Calculated properties

| formula | space group | system | functional | conduction band minimum below the vacuum level [eV] |
|---|---|---|---|---|
| gallium vanadate(110) | Cmcm | 13.8 Å thick film | SOGGA | 3.69 |